First-principles data

When the Sc₄WRu₅(110) surface (P4/mmm) (4.4 Å film) is calculated with DFT (r2SCAN) (remark: doubtful), the density of states within about 0.2 eV of the Fermi level is 0.608 states/eV per atom.

We ran hybrid DFT (HSE06) on a sheet of PbClI (P3m1) (1 layer) and found that its calculated smallest direct gap is 4.016 eV.

When YLu₃Cu₄C₄ (I4̄2m) is calculated with LDA+SOC (remark: doubtful: it includes the strain energy of another functional's geometry), the energy of mixing from YCuC and LuCuC in the P42/mmc structure is 1.552 meV/atom.

When a phosphorus-on-sulfur substitution (P_S) (next to 2 Mo and 1 Ta) in a sheet of TaMoS₂Se₂ (1 in 12) is calculated with r²SCAN+SOC (remark: doubtful), the work function is 5.73 eV.

Experimentally, undoped CuGaS2 (I-42d) has a band gap of 2.33 eV. When a bismuth-on-sulfur substitution (Bi_S) in chalcopyrite CuGaS₂ (1 in 16) is calculated with DD-RSH-CAM (remark: doubtful), the calculated widest gap near the Fermi level is 0.875 eV.

We ran HSE12 on a (001)-oriented slab of InI₂ (about 11 Å thick) and found that its electron affinity is 3.70 eV.

When the Ti₂Pd₂Ag(100) surface (P4/mbm) (11.1 Å film) is calculated with HISS, the density of states within about 0.2 eV of the Fermi level is 0.588 states/eV per atom.

We ran DFT (LDA) on a neutral vacant magnesium site (Va_Mg) in Li₂MgSi (F4̄3m) (64-atom cell) (remark: doubtful: the moment doesn't fit the electron count, so bands are partly filled on this k-mesh) and found that its net spin moment of the cell is 1.707 μB and its largest spin moment on one atom is 0.037 μB.

We ran r²SCAN+D3(BJ) on an aluminum-on-niobium substitution (Al_Nb) in HfNbTe₄ (P3̄m1) (1 in 4) and found that its density of states within about 0.4 eV of the Fermi level is 0.390 states/eV per atom.

We ran HSEsol on the Au₅Zn₂Ga₂(110) surface (C2/m) (7.8 Å film) and found that its work function is 4.80 eV.

We ran DFT-PBEsol on Cu₃In₇ (Im3̄m) and found that its density of states within about 0.4 eV of the Fermi level is 0.393 states/eV per atom.

When Hg6ZnCdTe8 (P1) is calculated with DFT (r2SCAN), the energy of mixing from Hg3ZnTe4 and Hg3CdTe4 in the Pc structure is 0.505 meV/atom.

When a neutral As-on-Sb antisite (site 1 of 2) in In7PAs4Sb2 (P1) (28-atom cell, from the pure elements) is calculated with DFT-PBEsol, the formation energy is -0.28 eV.

When a tin-on-aluminum substitution (Sn_Al) (site 1 of 5) in Ti₃Ru₈Al₅ (I4mm) (1 in 10) is calculated with r²SCAN+D3(BJ), the substitution energy is 0.92 eV.

We ran DFT (r2SCAN) on C substituting for S in Cu3AsS4 (I-42m) (1 in 16) and found that its density of states within about 0.4 eV of the Fermi level is 0.311 states/eV per atom.

When the (001) surface of Ir2NiO6 (P42/mnm) (18.5 Å film) is calculated with DFT (r2SCAN), the calculated band gap is 0.00 eV.